Computed values

Within DFT-r2SCAN, ScZr4N (C2/c) is found to have a shear modulus of 54 GPa and a Young's modulus of 138 GPa.
Within HSE06+D3, tetragonal SnBiO<sub>2</sub>Cl (I4mm) is found to have a volume of 17.8 Å³ per atom.
orthorhombic AgSbSe (Pnma) was studied in DFT-r2SCAN, where its net magnetic moment equals 0.00 μB per atom.
monoclinic niobium dioxide (NbO<sub>2</sub>) (P2<sub>1</sub>/c) was studied in r2SCAN+rVV10, where its formation energy equals -2.84 eV per atom. When NbO2 (I41/a) is measured, the formation enthalpy is -796.6 kJ/mol (298 K).
orthorhombic InPd<sub>3</sub>Sr<sub>3</sub> (Cmcm) was studied in DFT-r2SCAN, where its shear modulus equals 20 GPa and its Young's modulus equals 52 GPa.
orthorhombic MoYB<sub>4</sub> (Pbam) was studied in a photodiode's simulation (drift-diffusion, with HSE06's gap and AMSET on r2SCAN's bands), where its photodiode bandwidth equals 22.84 GHz, its bandwidth-efficiency product equals 22.84 GHz, its saturation current density equals 2599.8 A/cm² and its quantum efficiency at 580 nm equals 100 %.
Within a thermal average over PBEsol's bands (fitted to HSE06's, with spin-orbit coupling), chalcopyrite CuAlSe2 (I-42d) (carriers: holes) is found to have a holes' conductivity mass on HSE06's bands of 0.839 mₑ.
double perovskite MoNiBa<sub>2</sub>O<sub>6</sub> (temperature: 300) was studied in r2SCAN+U, where its share of the heat-carrying phonons' scattering that is by four-phonon collisions at 300 K by the Boltzmann equation in r2SCAN+U equals 6.7 % and its free path beyond which half of the heat is carried at 300 K by the Boltzmann equation in r2SCAN+U equals 32.1 nm.